* Hf3TaCN3 in P4/mmm: PBEsol K0 294 GPa